Computed values

With DFT (r2SCAN), we obtain for MoPr$_2$C$_2$ (P4$_2$/mnm) a mean Bader basin volume (Pr) of 21.4 Å³, a mean Bader basin volume (Mo) of 17.6 Å³ and a mean Bader basin volume (C) of 14.7 Å³. Calculations on L21 InMnNi$_2$ with DFT (r2SCAN) yield a mean Bader charge (Ni) of -0.46 e, a mean Bader charge (Mn) of 0.62 e and a mean Bader charge (In) of 0.30 e. With DFT (r2SCAN), we obtain for Co$_3$Mn$_4$ (R$\bar{3}$) a site moments (Co) of 1.38 μB. With DFT (r2SCAN), we obtain for AlAu$_4$La (Cmmm) a states at the Fermi level per eV per atom of its element (La 5d) of 0.80, a states at the Fermi level per eV per atom of its element (La 4f) of 0.10, a states at the Fermi level per eV per atom of its element (Au 5d) of 0.091 and a states at the Fermi level per eV per atom of its element (Al 3p) of 0.48. With DFT (r2SCAN), we obtain for In$_2$Sr$_3$Si$_4$ (C2/m) a reflectance (450 nm) of 51 %, a reflectance (550 nm) of 48 %, a reflectance (633 nm) of 47 % and a reflectance (650 nm) of 47 %. Calculations on SnPdHo (Pnma) with DFT (r2SCAN) yield a states at the Fermi level of 0.41 per eV per atom. Calculations on InAg$_{14}$Mg (Amm2) with DFT (r2SCAN) yield a mean Bader basin volume (Mg) of 6.2 Å³, a mean Bader basin volume (Ag) of 18.3 Å³ and a mean Bader basin volume (In) of 20.3 Å³. Calculations on Ir$_3$Mn$_2$Ti (Cmmm) with DFT (r2SCAN) yield a mean Bader charge (Ti) of 1.63 e, a mean Bader charge (Mn) of 0.93 e and a mean Bader charge (Ir) of -1.16 e.